DFT results

HSE06 hybrid DFT run on Na2BePbP2 [P3m1], -1% biaxial strain in the (0001) plane finished: strain perpendicular to the (0001) plane = 0.358 %
PET-OMat-S (machine-learned potential) run on La4GaSnGe4 [P4/m] finished: ΔEf = -0.8 eV/atom
BLYP run on CaCu2Zn3O6 [P31m] finished: density of states within about 0.4 eV of the Fermi energy = 0.568 states/eV per atom, maximum local spin moment = 0.000 μ_B
GAM run on Sn2HgSeTe2 [I4/mmm], on the lattice of Pb2HgSeTe2 finished: density of states within about 0.2 eV of the Fermi energy = 0.088 states/eV per atom
GW (G₀W₀@r2SCAN) run on rhombohedral Sc2In2GaN5 [R3m, No. 160] finished: calculated bandgap energy = 2.0 eV
DFT-LDA run on L12 PtNi3, moments aligned ferromagnetically finished: density of states within about 0.4 eV of the Fermi energy = 1.639 states/eV per atom, spin polarization ratio near the Fermi energy = -39.90 %, maximum local spin moment = 0.610 μ_B
PET-OMat-S (machine-learned potential) run on orthorhombic Co3PdMn2 [Amm2, No. 38] finished: mean atomic volume = 12 Å³ per atom
SCAN run on Cs2AgBiBr6 [Fm-3m], +2.4% biaxial strain in the (001) plane finished: directional harmonic mean hole mass ⟨1/mh*⟩⁻¹ = 0.344 m0, strain energy per atom = 5.104 meV per atom, ⟨σ∥⟩ (tension positive) = 0.934 GPa